Computed values

According to MN15-L, tetragonal Al₃Ni₂Ru₃Ti₂ [No. 99] has a density of states within about 0.2 eV of the Fermi level of 0.322 states/eV per atom. According to DFT-PBEsol, hcp aluminum has a density of states within about 0.2 eV of the Fermi level of 0.428 states/eV per atom, a mean Fermi velocity of 14.69 10⁵ m/s, a shear modulus (Hill average) of 23.29 GPa, a Young's modulus (Hill average) of 63.65 GPa, an elastic constant C11 of 122.0 GPa and an elastic constant C12 of 61.52 GPa. In the lab, Al (Fm-3m) shows a Young's modulus of 70 GPa (thin rod). In the lab, Al (fcc, Fm-3m) shows a shear modulus of 25 GPa (298 K). At the PET-OMat-S (machine-learned potential) level, FeNi2Te4 [C2/m] (-0.5% biaxial strain in the (100) plane) shows an energy relative to the unstrained cell of 0.400 meV/atom and a mean in-plane stress, positive in tension of -0.648 GPa. According to DFT-HSE06, rhombohedral Bi₂Cu₃KRb₂ [No. 166] has a theoretical band gap of 1.70 eV. According to HSE12s, Gd3Ga5O12 [Ia-3d] has a largest spin moment on one atom of 6.966 μB. At the mBEEF level, tetragonal Al₅PSb₄ [No. 82] (at 3 GPa) shows a theoretical smallest direct gap of 1.984 eV. At the HSE06+D3(BJ) level, C26H28N4O2 [P21/c] (at 0.5 GPa) (remark: doubtful: the cell isn't fully relaxed) shows a theoretical band gap of 2.70 eV. According to DFT-r2SCAN, tetragonal Ta₈Ge [No. 139] (on the lattice of Ta8Sn) has a mean distance to the nearest neighbour of 2.866 Å and a mean distance from the Ge site to its 14 nearest neighbours of 3.056 Å.